## CuC2H6SeCl [P2_1/c, no. 14], (1 0 2) surface
r2SCAN+rVV10 results
γ_surf: 0.23 J/m2

## Ra2Pb [Pnma, no. 62], (0 0 1) surface
r2SCAN results
WF: 2.36 eV

## CsHgGaTe3 [C2/c, no. 15]
r2SCAN results
E_form: -0.67 eV atom⁻¹

## h-W2N3
r2SCAN results
E_form: -0.19 eV atom⁻¹

## Al2SnSi2O8 [C2/c, no. 15]
r2SCAN results
bulk modulus B0: 74 GPa

## beta-InI3
r2SCAN results
bulk modulus B0: 5 GPa

## BiZn2BF4 [I-4]
HSE06 results
remark: with spin-orbit coupling
decomposition energy (negative if stable): 37 meV atom⁻¹

## alpha-LiSiON
r2SCAN results
magnetic moment per atom: 0.00 Bohr magnetons per atom